| Formula | Functional | Remark | Rate per path of descending the step by a hop (25 °C) [s⁻¹] | Rate per path of descending the step by a hop (100 °C) [s⁻¹] | Rate per path of descending the step by a hop (250 °C) [s⁻¹] | Rate per path of descending the step by a hop (400 °C) [s⁻¹] |
|---|---|---|---|---|---|---|
| a single Ti adatom at a B step (with a triangular microfacet) of Pt(111) | transition-state theory on r2SCAN+rVV10 with PBEsol's prefactor | this method missed its lab check on barriers; the adatom is metastable, as it's lower once it enters or rearranges the surface; the slab's magnetism may be an artefact | 0.040 | 25 | 39000 | 2.3e+06 |